In(OH)<sub>2</sub>(H<sub>2</sub>O)-OIn(OH)<sub>2</sub>(H<sub>2</sub>O) + HF<sub>2</sub>⁻ + NH<sub>4</sub>⁺ in water, first intermediate of In-O bond cleavage (cluster model of In<sub>2</sub>O<sub>3</sub>) (3 further explicit waters, etchant at 1 mol/L, its parts already together, a path on which the metal first binds the new group; at this point: with the bond whole and a new group other than water on the metal) was studied in ωB97M-V/SMD//B3LYP-D4, where its In-O Wiberg bond order (bond to the leaving group) equals 0.41, its intrinsic atomic orbital charge on the central In equals 1.58 e, its intrinsic atomic orbital charge on the leaving O equals -0.91 e and its In-F Wiberg bond order (new bond) equals 0.36.
the second transition state in the aqueous cleavage of the In-O bond of InCl2(H2O)-OIn(OH)2(H2O) (a cluster model of In2O3) by HF2⁻ (3 further explicit waters, etchant at 1 mol/L, a path on which the metal first binds the new group; at this point: In-F forms) was studied in ωB97M-V/SMD//B3LYP-D4, where its In-O Wiberg bond order (bond to the leaving group) equals 0.39, its intrinsic atomic orbital charge on the central In equals 1.35 e, its intrinsic atomic orbital charge on the leaving O equals -0.90 e and its In-F Wiberg bond order (forming bond) equals 0.08.
Within ωB97M-V/SMD//B3LYP-D4, the second transition state in the aqueous cleavage of the In-O bond of In(OH)2(H2O)-OZn(OH)(H2O)2 (a cluster model of an oxide of In, Ga, Zn or Sn, such as IGZO or ITO) by HF (3 further explicit waters, etchant at 1 mol/L, a path on which the metal first binds the new group; at this point: In-O breaks) is found to have a In-O Wiberg bond order (bond to the leaving group) of 0.09, an intrinsic atomic orbital charge on the central In of 1.57 e and an intrinsic atomic orbital charge on the leaving O of -1.05 e.